First-principles data

Crystal, Case, Method, Remark, net Bader charge on the Zr atom [e], Total Bader charge on the ligands [e], "Δz(Zr), outward positive [Å]", "Shortest Zr-surface bond distance, d_min [Å]", no. of Zr-surface bonds left
β-ZrF4(100) with one added ZrF4 unit, "added Zr atom (originally bonded to 6 F) carrying 3 OH (the surface has 3 F fewer), 1.54 nm² cell", r2SCAN+rVV10, -, 2.81, -1.89, -0.35, 2.01, 3
bare monoclinic ZrO2(-111), "top Zr atom (originally bonded to 6 O) carrying 4 SCH3 (the surface has 4 H on its O atoms), 1.33 nm² cell", r2SCAN+rVV10, a state may be metastable, 2.33, -2.32, 1.83, 2.01, 2